## gallium arsenide (GaAs) (#194), (11-20) surface, thickness t = 7.5 Å
PBE results
near-Fermi-level density of states (DOS, window half-width ≈ 0.4 eV): 0.451 states/eV per atom

## PbSi5Ge6 (#156), Sb_Ge center (site 2 of 6), sublattice concentration 1/18
PBE results
length of lattice vector a: 4.046 Å
lattice parameter c: 20.27 Å
average bond length at the dopant site (4 nearest neighbors): 2.630 Å
relative change in volume per atom: 1.468 %

## Ti2Ag2SiGe (#31), (100) surface, thickness t = 5.7 Å
PBEsol results
specific surface energy: 1.8 J m⁻²

## NbBiLi2O6 (#148), (11-20) surface, thickness t = 10.3 Å
PBE results
remark: doubtful: it includes the strain energy of another functional's geometry
specific surface energy: 0.8 J m⁻²

## HfTi2Si3C6 (P31m)
PBE results
remark: doubtful
static εr: 21

## WZ aluminum arsenide, (10-10) surface, thickness t = 10.4 Å
PBEsol results
calculated smallest direct gap: 1.591 eV
experiment: bulk AlAs (zincblende, F-43m): smallest direct gap = 3.03 eV (300 K, excitonic gap, photoluminescence)

## Hg2SeTe (#160), Ga_Hg center (next to 1 Se and 3 Te), sublattice concentration 1/14
PBEsol results
length of lattice vector a: 4.466 Å
lattice parameter c: 21.89 Å
average bond length at the dopant site (4 nearest neighbors): 2.597 Å
relative change in volume per atom: -0.809 %

## GaIn2N3 (#156), V_N^{0} center (site 2 of 6), 36-atom supercell, referenced to the pure elements
LDA results
formation energy E_f: 1.9 eV